Calculated properties

H-covered Si(111) surface, apart from the reacting sites, reaction SiH3Cl(g) → SiH2Cl* + H* (dissociative adsorption) at two neighbouring top atoms (bare Si and bare Si), 1.15 nm² surface cell by r2SCAN+rVV10 -> ZPE contribution to the surface reaction barrier Ea, referenced to the adsorbed reactant -0.05 eV, zero-point vibrational contribution to the energy of the activated complex, relative to the separated reactants -0.04 eV, zero-point vibrational contribution to ΔE_ads in the pre-reaction state 0.01 eV, zero-point vibrational contribution to the energy of reaction, with the separated reactants as the zero of energy and the product as the final state 0.04 eV
single-silanol-terminated (101) surface of α-cristobalite SiO2 with a hydroxyl density of 4.9 nm⁻², etch step (*O)3Zr(OH) + HCl(g) → (*O)3ZrCl + H2O(g) (HCl replacing OH; Zr in place of the reacting Si atom), 1.63 nm² surface cell by r2SCAN+rVV10 (remark: the saddle covers only a later part of the step; the saddle may be that of another motion) -> zero-point correction to the activation barrier (from the start of the path) -0.03 eV, zero-point energy difference, transition state minus isolated reactants 0.15 eV